Calculated properties

N12 run on YLuGe2 [Pbcm], 2 + 2 superlattice finished: formation energy per atom = -0.92 eV/atom
AM05 run on As2 Cu1 La1 Na1 Ni1 [P3m1], 1:1 superlattice finished: formation energy per atom = -0.64 eV/atom
PET-OMat-S (machine-learned potential) run on Ir1 Nb1 Si1 [Pnma] finished: formation energy per atom = -0.85 eV/atom
DFT-LDA run on Ga1 Si2 Y1 [P4/mmm] (remark: doubtful: it includes the strain energy of another functional's geometry) finished: formation energy per atom = -0.40 eV/atom
r²SCAN+rVV10 run on Au1 Cd1 Ti2 [P4mm], 1:1 superlattice (remark: doubtful: it includes the strain energy of another functional's geometry) finished: formation energy per atom = -0.27 eV/atom
GGA-PBEsol run on LaYNi2Au [Amm2], 3 + 3 superlattice finished: formation energy per atom = -0.56 eV/atom
SG4 run on Ag2 Al1 Ga1 Pd4 [Pmmm], 2:2 superlattice (remark: doubtful: it includes the strain energy of another functional's geometry) finished: formation energy per atom = -0.53 eV/atom
GGA-PBEsol run on Al4 Mg4 Si1 Zn1 [Pmmm], 1:1 superlattice finished: formation energy per atom = 0.03 eV/atom
r²SCAN run on In1 Sc1 Te2 [R3m] (remark: doubtful: it includes the strain energy of another functional's geometry) finished: formation energy per atom = -0.98 eV/atom
GGA-PBEsol run on La3 Mg2 Sn1 [Cmmm] finished: formation energy per atom = -0.35 eV/atom
PET-OMat-S (machine-learned potential) run on CaRhGeN [P4/nmm] finished: formation energy per atom = -0.74 eV/atom
r²SCAN run on Hf3Zr3FeSe2 [P31m], 2 + 2 superlattice finished: formation energy per atom = -0.63 eV/atom